| Formula | Case | Functional | Distance between the closest pair of nitrogen and oxygen atoms [Å] | N-Cl internuclear distance [Å] |
|---|---|---|---|---|
| gaseous ClNO2⁺ | doublet, in loosely held pieces, cation of: nitryl chloride | ωB97X-D3(BJ) | 1.111 | 3.091 |